First-principles data

According to HSE06 with spin–orbit coupling, negative charge carriers (e⁻) in tetragonal Ag1 Al1 O4 Si1 in I-4, tetragonal has a Seebeck coefficient S at T = 600 K and doping concentration 1e+18 cm⁻³ of -485 μV/K, a Seebeck coefficient S at T = 600 K and doping concentration 1e+19 cm⁻³ of -290 μV/K and a Seebeck coefficient S at T = 600 K and doping concentration 1e+20 cm⁻³ of -118 μV/K.

At the r²SCAN level, Ruddlesden-Popper SrLa2Al2O7 (for T = 600 K) shows an ω at 50% κ_ph accumulation (100 nm grains) of 143 cm⁻¹ and an ω at 90% κ_ph accumulation (100 nm grains) of 476 cm⁻¹.

At the r²SCAN level, tetragonal Na2 O7 P2 Zn1 in P4_2/mnm, tetragonal shows an isotropic average of the electronic dielectric tensor of 2.40.

At the r²SCAN level, hexagonal La1 N3 Zn3 in P6_3/mmc, hexagonal shows a vibrational Helmholtz energy A_vib at 50 K of 50 meV atom⁻¹, a vibrational Helmholtz energy A_vib at 100 K of 47 meV atom⁻¹, a vibrational Helmholtz energy A_vib at 200 K of 34 meV atom⁻¹, a vibrational Helmholtz energy A_vib at 298 K of 12 meV atom⁻¹, a vibrational Helmholtz energy A_vib at 600 K of -96 meV atom⁻¹ and a vibrational Helmholtz energy A_vib at 1000 K of -295 meV atom⁻¹.

According to r²SCAN, rhombohedral Al1 F6 In1 in R-3, rhombohedral (for T = 300 K) has an ω at 50% κ_ph accumulation (100 nm grains) of 69 cm⁻¹ and an ω at 90% κ_ph accumulation (100 nm grains) of 280 cm⁻¹.

At the r²SCAN level, monoclinic B2 O6 Ti1 Zn1 in P2_1/c, monoclinic shows a mean vibrational wavenumber of the Zn sublattice of 154 cm⁻¹, a mean vibrational wavenumber of the Ti sublattice of 305 cm⁻¹, a mean vibrational wavenumber of the B sublattice of 875 cm⁻¹ and a mean vibrational wavenumber of the O sublattice of 513 cm⁻¹.

According to r²SCAN, BiTeO4 in C2 has a high-frequency dielectric constant ε_∞ of 5.31, an ε_ion of 33.9, a refraction index of 2.30, a refractive index anisotropy (Δn) of 0.165, a reflectivity below the band gap of 0.156 and an electronic polarizability of 11.8 Å³ per formula unit.

According to r²SCAN, rhombohedral As2 Eu1 Ga2 O7 in R32, rhombohedral has a specific heat c_v at 298 K of 0.416 J/(g K).

At the r²SCAN level, HoPtAs in P63/mmc shows a phonon energy ħω below which 50% of the resistivity ρ(77 K) arises of 8.0 meV.

According to r²SCAN with spin–orbit coupling, orthorhombic Cu1 Rb2 S4 V1 in Fddd, orthorhombic (remark: The undoped crystal's own electrons and holes change the coefficient by 10 μV/K or more up to 10¹⁸ per cm³ at 900 K, and the second set's often at heavier doping and lower temperature too. Those values hang on the gap, and on giving electrons and holes the same relaxation time. r2SCAN usually makes a gap too narrow. HSE06 gives these bands a gap of 2.32 eV) has an intrinsic carrier concentration at 900 K of 1.3e+17 cm⁻³.

According to r²SCAN, Zr2RuPtSb2 in I-42d (remark: signs depend on the cell's orientation) has an electronic part of the linear electro-optic coefficient r63 of -0.78 pm/V and an electronic part of the linear electro-optic coefficient r41 of -0.78 pm/V.

At the r²SCAN level, spinel ZnIn2O4 in Fd-3m, cubic shows a vibrational Helmholtz energy A_vib at 50 K of 59 meV atom⁻¹, a vibrational Helmholtz energy A_vib at 100 K of 58 meV atom⁻¹, a vibrational Helmholtz energy A_vib at 200 K of 48 meV atom⁻¹, a vibrational Helmholtz energy A_vib at 298 K of 30 meV atom⁻¹, a vibrational Helmholtz energy A_vib at 600 K of -62 meV atom⁻¹ and a vibrational Helmholtz energy A_vib at 1000 K of -240 meV atom⁻¹.

According to r²SCAN, rhombohedral Al1 P1 Se1 Zn1 in R3m, rhombohedral has a ⟨ħω_LO⟩ of 42 meV.

At the HSE06 with spin–orbit coupling level, negative charge carriers (e⁻) in δ1-LiZnPO4 shows a Seebeck coefficient S at T = 600 K and doping concentration 1e+18 cm⁻³ of -502 μV/K, a Seebeck coefficient S at T = 600 K and doping concentration 1e+19 cm⁻³ of -306 μV/K and a Seebeck coefficient S at T = 600 K and doping concentration 1e+20 cm⁻³ of -130 μV/K.

According to r²SCAN, K3TaF8 in P63mc has a powder SHG coefficient of 0.10 pm/V, a maximum SHG coefficient d for parallel pump and harmonic polarizations of 0.23 pm/V and a Miller's rule coefficient Δ of 0.070 pm/V.

At the HSE06 with spin–orbit coupling level, KBiS2 in R-3m shows an intrinsic S_aa(900 K) of -520 μV/K and a Seebeck coefficient along c at zero doping and T = 900 K of -499 μV/K.

At the HSE06 with spin–orbit coupling level, positive charge carriers (holes) in tetragonal Al2 As1 Sb1 in P-4m2, tetragonal shows a Seebeck coefficient S at T = 900 K and doping concentration 1e+18 cm⁻³ of 613 μV/K, a Seebeck coefficient S at T = 900 K and doping concentration 1e+19 cm⁻³ of 418 μV/K, a Seebeck coefficient S at T = 900 K and doping concentration 1e+20 cm⁻³ of 239 μV/K and a Seebeck coefficient S at T = 900 K and doping concentration 1e+21 cm⁻³ of 109 μV/K.

At the r²SCAN level, CdZnGe2As4 in I-4 shows a pressure shift rate of the highest-frequency vibrational mode of 6.0 cm-1/GPa, a Grüneisen constant of the highest-frequency vibration of 1.48, a lowest mode Grüneisen constant from 50 cm-1 upwards of -1.5 and a bulk modulus of 65 GPa.

At the r²SCAN level, alpha-GaAsO4 (remark: signs depend on the cell's orientation) shows a d11 (SHG) of 1.58 pm/V.

According to r²SCAN, trigonal Ge2 La6 Mn1 S14 in P3, trigonal (for T = 600 K) has a cutoff frequency for 50% of the phonon heat transport of 35 cm⁻¹ and a cutoff frequency for 90% of the phonon heat transport of 65 cm⁻¹.

At the HSE06 with spin–orbit coupling level, positive charge carriers (holes) in hexagonal K2 O9 Si3 Zr1 in P6_3/m, hexagonal (remark: The holes are so heavy that they may hop rather than move in bands, which the calculation assumes) shows a Seebeck coefficient S at room temperature and doping concentration 1e+18 cm⁻³ of 756 μV/K, a Seebeck coefficient S at room temperature and doping concentration 1e+19 cm⁻³ of 558 μV/K, a Seebeck coefficient S at room temperature and doping concentration 1e+20 cm⁻³ of 360 μV/K and a Seebeck coefficient S at room temperature and doping concentration 1e+21 cm⁻³ of 170 μV/K.

According to r²SCAN+rVV10, monoclinic Se3 Sn2 in Cc, monoclinic (for T = 300 K) has a κ_L,a of 0.65 W/m-K, a lattice thermal conductivity κ_l in the b direction of 0.38 W/m-K and a κ_L along c of 0.83 W/m-K.

At the r²SCAN level, double perovskite Cs2NaInF6 shows a static dielectric constant of 6.5.

According to r²SCAN+rVV10, monoclinic Cl3 Zr1 in C2/m, monoclinic (for T = 600 K) has a lattice thermal conductivity κ_L of 1.1 W/m-K, a lattice thermal conductivity κ_l in the absence of isotopic disorder of 1.1 W/m-K, a phonon thermal conductivity for a grain size of 100 nm of 0.93 W/m-K, a phononic thermal diffusivity of 0.68 mm²/s, a C_V of 1.60 MJ/(m³ K) and a heat-capacity-weighted anharmonic phonon linewidth as a percentage of frequency of 5.3.

At the HSE06 with spin–orbit coupling level, negative charge carriers (e⁻) in hexagonal Mo3 Rb1 Se3 in P6_3/m, hexagonal shows a Seebeck coefficient S at T = 600 K and doping concentration 1e+18 cm⁻³ of -3 μV/K, a Seebeck coefficient S at T = 600 K and doping concentration 1e+19 cm⁻³ of -4 μV/K, a Seebeck coefficient S at T = 600 K and doping concentration 1e+20 cm⁻³ of -6 μV/K and a Seebeck coefficient S at T = 600 K and doping concentration 1e+21 cm⁻³ of -35 μV/K.

At the r²SCAN+rVV10 level, tetragonal Ag1 Ga1 S4 Sn1 in I-4, tetragonal (for T = 600 K) shows a lattice thermal conductivity κ_L of 1.2 W/m-K, a lattice thermal conductivity κ_l in the absence of isotopic disorder of 1.2 W/m-K, a phonon thermal conductivity for a grain size of 100 nm of 0.87 W/m-K, a phononic thermal diffusivity of 0.68 mm²/s, a C_V of 1.71 MJ/(m³ K) and a heat-capacity-weighted anharmonic phonon linewidth as a percentage of frequency of 4.0.

At the r²SCAN level, Y2CSe in R-3m (at 300 K) shows a κ_L,a of 9.5 W/m-K, a lattice thermal conductivity κ_l in the b direction of 9.5 W/m-K and a κ_L along c of 9.8 W/m-K.

According to r²SCAN with spin–orbit coupling, holes in SrTiO3 in P4mm has a Seebeck coefficient S at T = 600 K and doping concentration 1e+18 cm⁻³ of 790 μV/K, a Seebeck coefficient S at T = 600 K and doping concentration 1e+19 cm⁻³ of 592 μV/K, a Seebeck coefficient S at T = 600 K and doping concentration 1e+20 cm⁻³ of 396 μV/K and a Seebeck coefficient S at T = 600 K and doping concentration 1e+21 cm⁻³ of 208 μV/K.

According to HSE, FeGaF6 in R-3 has a high-frequency dielectric constant ε_∞ of 2.35, a refraction index of 1.53, a refractive index anisotropy (Δn) of 0.015, a reflectivity below the band gap of 0.044 and an electronic polarizability of 7.14 Å³ per formula unit.

According to r²SCAN, FeAs2 in Pnnm has a static dielectric constant of 35.2.

At the r²SCAN+rVV10 level, HfGeSe4 in Cmc21 shows an energy of the nonpolar reference structure relative to the polar phase of 139 meV atom⁻¹.

According to r²SCAN, monoclinic Al2 Ba3 N4 in C2/c, monoclinic (for T = 300 K) has a median mean free path of heat-carrying phonons of 4.1 nm, a median heat-carrier speed of 2.0 km s⁻¹ and a median lifetime of heat-carrying phonons of 3.7 ps.